Computed values

According to transition-state theory on ωB97M-V//r2SCAN+rVV10 with a CCSD(T) cluster correction, the reaction O-H* + O-Si(nPr)(OMe)2* → (O)2Si(nPr)(OMe)* + MeOH (later ligand exchange; following O-H* + Si(nPr)(OMe)3 → O-Si(nPr)(OMe)2* + MeOH; the grafted Si is bonded to one O of the surface) on amorphous SiO2 with 4.1 OH groups per square nanometer (1.45 nm² cell) (remark: r2SCAN+rVV10 missed its lab check on barriers; one patch of a glass that a learned potential made) has a base-10 logarithm of the barrier-crossing rate constant in s⁻¹ at 100 °C of -6.3, a base-10 logarithm of the barrier-crossing rate constant in s⁻¹ at 200 °C of -2.6, a base-10 logarithm of the barrier-crossing rate constant in s⁻¹ at 300 °C of -0.2 and a base-10 logarithm of the barrier-crossing rate constant in s⁻¹ at 400 °C of 1.4.